CsMg₄PAs₂ in P4/mmm by HSE → bulk modulus 30 GPa
VRe in Pm3̄m by GGA-PBEsol → bulk modulus 309 GPa
M-type LuTaO₄ in C2/c by PET-OMAD-S (machine-learned potential) → bulk modulus 138 GPa
Zr₂Fe₂Al in Immm by SevenNet-l3i5 (machine-learned potential) → bulk modulus 126 GPa
NaLiMgCl4 in P2/m by SevenNet-l3i5 (machine-learned potential) → bulk modulus 22 GPa
LiBaP in P4/nmm by GGA-PBEsol → bulk modulus 40 GPa
BaRh2As in R-3m by MACE-MPA-0 (machine-learned potential) → bulk modulus 77 GPa
Hf4FeNi in P4/mmm by HSE12 → bulk modulus 140 GPa
CuAl5O8 in F-43m by HSE → bulk modulus 212 GPa
TiNbMo6 in Amm2 by PET-OMAD-S (machine-learned potential) → bulk modulus 223 GPa
K2PbBi2 in Ibam by PET-MAD-S 1.6 (machine-learned potential) → bulk modulus 13 GPa
TiVMoRu in F4̄3m by GGA-PBEsol → bulk modulus 236 GPa
MgCdHgTe₃ in Cm by GGA-PBEsol → bulk modulus 40 GPa
NaAlTe₂ in R3̄m by MACE-MPA-0 (machine-learned potential) → bulk modulus 30 GPa
TaAu₅ in P6̄2m by PET-MAD-S 1.6 (machine-learned potential) → bulk modulus 156 GPa
Cd₂SeTe in I4̄2d by GGA-PBEsol → bulk modulus 47 GPa